amorphous SiO2 with 4.1 OH per nm², band of the symmetric C-H stretch of CH3 bonded to N (2 modes per cell) at the reacting site before the step O-H* + (O)2Hf(NEtMe)2* → (O)3Hf(NEtMe)* + HNEtMe (earlier: Hf(NEtMe)4 binds at O-H and loses NEtMe as HNEtMe, then the grafted group loses NEtMe as HNEtMe to another O-H), 1.5 nm² cell; rev-vdW-DF2 (remark: not checked against measurements; one small patch, and a learned potential made the glass); surface-normal component of the infrared intensity per cell 81 km/mol
otherwise hydrogen-covered silicon (110) face, band of the Ge-Si stretch of SiH3 bonded to Ge (one mode per cell) at the reacting site before the step SiH3* → SiH* + H2(g) (at two bonded surface atoms (Ge-SiH3 and Ge-H)), cell area 1.3 nm²; r²SCAN+rVV10 (remark: not checked against measurements); surface-normal component of the infrared intensity per cell 0.0 km/mol
Ge(100)-p(2×2) (clean, buckled dimers), band of the umbrella of CH3 bonded to C (mixed with the wag of CH2 bonded to C and N; 4 modes per cell) at the reacting site after the step Hf(NEtMe)4 → Hf(NEtMe)3* + NEtMe*, cell area 1.3 nm²; r²SCAN+rVV10 (remark: not checked against measurements; the product may have lower forms); surface-normal component of the infrared intensity per cell 0.8 km/mol
β-Si₃N₄(0001) with 6.0 NH₂/nm² and 6.0 NH/nm², band of the rock of CH3 bonded to Si (the lower in wavenumber of 2 such; one mode per cell) at the reacting site after the step N-H* + SiMe3(NMe2) → N-SiMe2(NMe2)* + CH4, cell area 1.5 nm²; rev-vdW-DF2 (remark: not checked against measurements; the product may have lower forms); surface-normal component of the infrared intensity per cell 0.0 km/mol